DFT results

Crystal  Symmetry  Method  Result
PbIF  P4/nmm  r²SCAN+rVV10  EFG tensor eigenvalue Vzz for F -0.47 ×10²¹ V/m²; EFG asymmetry parameter η at the F site 0.00
CsK2NpO5  Immm  DFT (r2SCAN)  EFG tensor eigenvalue Vzz for Cs 16.2 ×10²¹ V/m²; EFG asymmetry parameter η at the Cs site 0.42; Cs quadrupolar coupling magnitude 1.34 MHz; frequency of the uppermost Cs NQR line 0.283 MHz; EFG tensor eigenvalue Vzz for K -1.94 ×10²¹ V/m²; EFG asymmetry parameter η at the K site 0.69